DFT results

According to DD-r2SCANH with spin-orbit coupling, Li2MoO4 (space group No. 31) has a calculated band gap of 8.05 eV.

At the DFT-r2SCAN level, orthorhombic Ca2Ge shows an electronic permittivity of 12.81, a lowest optical vibration at Γ of 74 cm⁻¹ and a highest vibration at Γ, with the longitudinal shift of 231 cm⁻¹.

At the DFT-HSE06 level, VO2(ClO2) (space group No. 4) shows a calculated band gap of 2.64 eV.

According to DFT-PBEsol, KPb4S5 (space group I4/m) has a calculated band gap of 0.00 eV.

According to r2SCAN+rVV10, Rb2Sn2O3 (space group No. 15) has an energy of formation of -1.62 eV/atom.

At the r2SCAN+rVV10 level, BaI2 (space group No. 164) shows a density of 4.23 g/cm³ and a cohesive energy of 3.70 eV/atom. In experiments on BaI2 (Pnma), the density is 5.1 g/cm³ (298 K) and the cohesive energy is 244.8 kcal/mol, or 3.539 eV per atom (298 K).

According to DFT-r2SCAN, Na2RhH3 (space group No. 71) has a density of 3.64 g/cm³, an energy above competing phases of 51 meV/atom, a cohesive energy of 2.73 eV/atom and a states at Fermi level of 0.13 per eV per atom.

At the r2SCAN+rVV10 level, Zn4SbPI2 (space group No. 4) shows a density of 4.98 g/cm³, an energy above competing phases of 35 meV/atom and a cohesive energy of 2.32 eV/atom.

At the DFT-r2SCAN level, Rb2GaCrI6 (space group P-1) shows a volume of 39.6 Å³/atom.

At the r2SCAN+rVV10 level, InSb(P2O7)2 (space group No. 33) shows a density of 3.85 g/cm³, an energy above competing phases of -3 meV/atom and a cohesive energy of 5.18 eV/atom.

At the DFT-r2SCAN level, PbCr2Se4 (space group P2/m) shows a density of 6.15 g/cm³, a cohesive energy of 3.59 eV/atom and a states at Fermi level of 0.015 per eV per atom.

At the r2SCAN+rVV10 level, CuGeSiP3 (space group No. 9) shows an energy of formation of -0.20 eV/atom.

According to PBEsol, harmonic, AgBiS2 (space group R-3m) (element: Ag) has a lowest optical phonon at Γ (negative if imaginary) by PBEsol of 69 cm⁻¹, a highest phonon at Γ without the LO shift by PBEsol of 250 cm⁻¹, a lowest phonon among the waves that double the cell (negative if imaginary) by PBEsol of -30 cm⁻¹, a most imaginary phonon (negative, or 0 if there is none) by PBEsol of -30 cm⁻¹ and a top of the phonon spectrum by PBEsol of 250 cm⁻¹.

At the r2SCAN+rVV10 level, cubic Ag3PO4 shows a density of 6.49 g/cm³, an energy above competing phases of 10 meV/atom and a cohesive energy of 4.30 eV/atom. In experiments on Ag3PO4 (P-43n), the density is 6.37 g/cm³.

According to r2SCAN+D4, PSeBr (space group No. 14) has a density of 3.69 g/cm³ and an energy above competing phases of 20 meV/atom.

According to r2SCAN+D4, averaged at 300 K, CuHgSCl (space group No. 26) has a mean hole mass of 1.19 mₑ.

At the r2SCAN+rVV10 level, Ca2H2Te3 (space group No. 12) (no spin) shows a volume of 27.0 Å³/atom.

According to DFT-r2SCAN, Ba5Ac2Nb16O40 (space group No. 10) has a net moment of 0.00 μB/atom.

At the r2SCAN+rVV10 level, Rb2CrSe2 (space group No. 71) shows a largest atomic moment of 3.50 μB, a magnetisation of 0.00 T and a lead of parallel spins over the best other order of -2 meV per magnetic atom.

According to PBEsol, at 300 K with vibrations, NaMgTlPb (space group No. 216) has a volume at 300 K with vibrations by PBEsol of 26.03 Å³ per atom.

According to DFT-PBE, LiSbS2 (space group R-3m) has an electron mass in the lightest direction of 0.21 mₑ, an electron mass in the heaviest direction of 3.61 mₑ, a density-of-states mass of the electrons of 0.48 mₑ, an electrons' distance to the next band at their edge of 1.21 eV, an electrons' least distance to the next band, among the states near their edge of 0.96 eV and a hole mass in the lightest direction of 0.69 mₑ.

At the DFT-r2SCAN level, Y2RuGe2 (space group No. 12) shows an energy of formation of -0.88 eV/atom.

At the DFT-r2SCAN level, LuTaO4 (space group P21) shows a net moment of 0.00 μB/atom.

At the DFT-HSE06 level, ordered CsBr0.5Cl2.5 (space group No. 11) shows a calculated least direct gap of 3.81 eV.

At the G0W0 with spin-orbit coupling level, LiInBr4 (space group I-4) shows a calculated band gap of 5.32 eV.

At the r2SCAN+rVV10 level, defect chalcopyrite CdGa2S4 (space group I-4) shows a calculated least direct gap of 2.76 eV. When it is measured, the smallest direct gap is 3.25 eV (thiogallate, 300 K, forbidden transition, optical).

At the DFT-PBEsol level, V2IrB2 (space group No. 127) (wavelength: 633, thickness: 10) shows a least plasma energy over polarisations of 3.49 eV, a reflectance at 633 nm of 54 %, a plasmonic quality −ε1/ε2 at 633 nm of 0.00, a lightness L* of 77, a redness a* of 2 and a yellowness b* of -2.

According to DFT-r2SCAN, Nb2Te (space group No. 129) has a calculated band gap of 0.00 eV.

At the r2SCAN, of the electrons alone, at long wavelengths level, NaSrAs (space group P-62m) shows a birefringence of 0.008 and a refractive index of 2.698.

According to r2SCAN+rVV10, Mg2Pd3CuBi3 (space group No. 156) has a density of 9.24 g/cm³, a cohesive energy of 3.49 eV/atom and a states at Fermi level of 0.372 per eV per atom.

At the DFT-r2SCAN level, ThRu2Si2 (space group No. 139) shows a resistivity at 300 K of a square wire 8 nm wide in r2SCAN of 19.2 μΩ cm.

According to r2SCAN, an upper bound, NaSb3F10 (space group P63) has a depth of the polar well of 122.7 meV per atom and a barrier to reversing the polarisation of 189.8 meV per atom.